First-principles data

Task: estimate the rev-vdW-DF2 result for NbCp adsorbed on Si-terminated NbSi2(10-12).
Answer: nearest-neighbour Nb_ads–Si_surf distance 2.57 Å, shortest adsorbate-surface Nb-Nb bond length 3.19 Å, r_max(Nb–C), adsorbate-internal bonds 2.44 Å and longest intra-adsorbate C-C bond length 1.43 Å